Q: What does r2SCAN-D4/SMD//B3LYP-D4 give for the aqueous cleavage of the Sn-O bond of Sn(OH)3-OSn(OH)3 (a cluster model of SnO2) by HF2⁻ (3 further explicit waters, etchant at 1 mol/L, a path on which the metal first binds the new group) (remark: this method missed its lab check; the metal has fewer neighbors than in many solids, so may react far more easily than its film; the metal may hold too few waters; ωB97M-V's barriers on metals are below measured ones; forms with a further bridge, which can be much lower, were left out)?
A: The ΔG‡ at 25 °C (maximum rise in G from the reactants or any prior minimum) is 45.2 kJ/mol and the log₁₀(k_TST/s⁻¹) per bond (25 °C, [etchant] = 1 M) is 4.9.

Q: What does transition-state theory on rev-vdW-DF2//r2SCAN+rVV10 give for the reaction O-H* + Mo(NMe2)4 → O-Mo(NMe2)3* + HNMe2 (Mo(NMe2)4 = tetrakis(dimethylamido)molybdenum) on amorphous TiO2 with 4.1 OH/nm² (1.46 nm² surface unit cell, gas-phase pressure of 10 Pa) (remark: this method missed its lab check on sticking probabilities; a lower path may exist; an electron probably moves on adsorption; one patch of a glass that a learned potential made)?
A: The Arrhenius activation energy referenced to the adsorbed state at 250 °C is 0.34 eV and the log10 of the first-order rate constant for reaction of the adsorbed species, in s⁻¹, at 250 °C is 8.9.

Task: estimate the r2SCAN+rVV10 result for a single Cu adatom on one layer of pseudomorphic Rh on Ru(0001) (remark: the added element's arrangement is assumed).
Answer: adatom–Rh bond length (shortest) at the most stable site 2.49 Å, height above the topmost atom of the clean surface at the most stable adsorption site 1.91 Å, net atomic charge from Bader analysis at the most stable site 0.16 e, adatom spin moment magnitude (Hirshfeld) at the preferred adsorption site 0.00 μ_B and hcp-hollow energy minus fcc-hollow energy -0.008 eV

Task: estimate the r2SCAN on r2SCAN+rVV10 geometries result for an F atom (bonded to C; one of 2 alike) of intact adsorbed CF3 on bare RuAl(110) (coverage 1.00 per nm²) (remark: at best metastable, as a reacted form is lower).
Answer: ground-state QTAIM charge of F -0.69 e, F Bader charge (core-hole state, incl. hole charge) 0.01 e and ΔN_Bader of the adsorbate (core-hole state minus ground state, overestimates charge transfer) 0.46

Task: estimate the r2SCAN+rVV10//rev-vdW-DF2 result for the reaction Ti(N(CH3)2)(NH3)* → Ti(N(CH3)2)(NH2)* + H* on N/Ti-terminated TiN(100) (remark: the same calculation in rev-vdW-DF2 missed its lab check; the barrier may be too low, as DFT didn't follow the whole path).
Answer: activation energy (Ea) relative to the adsorbed reactant state 0.38 eV

Task: estimate the ωB97X-D3(BJ) result for gaseous AsH2(OtBu)⁻ (doublet, anion of: (tert-butoxy)arsine) (remark: the ion is at best metastable).
Answer: central atom–ligand distance d(As–H) 1.519 Å, distance between As and O 2.392 Å, hydrogen–arsenic–hydrogen angle 94 deg, smallest H–As–O bond angle 79 deg and largest ∠H–As–O 87 deg

Task: estimate the r2SCAN+rVV10 result for TiCl4 adsorbed on the clean, buckled-dimer Ge(100)-p(2×2) surface (molecular adsorption, coverage 0.78 nm⁻²).
Answer: surface distortion energy 0.36 eV, ΔE_def of the adsorbate 1.61 eV, interaction energy of the deformed adsorbate and surface -3.12 eV, nonlocal correlation contribution to the adsorption energy (dispersion) -0.45 eV, change in zero-point vibrational energy on adsorption 0.01 eV and largest harmonic wavenumber of the adsorbed species 459 cm⁻¹

Task: estimate the transition-state theory on rev-vdW-DF2//r2SCAN+rVV10 result for the reaction GeCl4 → GeCl3* + Cl* (opening one of the surface's Si-O bonds) on dried amorphous SiO2, with strained, exposed Si and 1.4 free OH per nm² (1.45 nm² cell, gas at 10 Pa) (remark: this method missed its lab check on sticking probabilities; one patch of a glass that a learned potential made; the product can fall back, so it assumes a further step that takes 1 s; the slab has a lower form; with estimated vibrations).
Answer: log10 of the site-normalized net reaction rate in s⁻¹ at 150 °C, with competing channels neglected -3.7, log10 of the site-normalized net reaction rate in s⁻¹ at 250 °C, with competing channels neglected -5.4, log10 of the site-normalized net reaction rate in s⁻¹ at 350 °C, with competing channels neglected -6.6 and log10 of the site-normalized net reaction rate in s⁻¹ at 450 °C, with competing channels neglected -7.4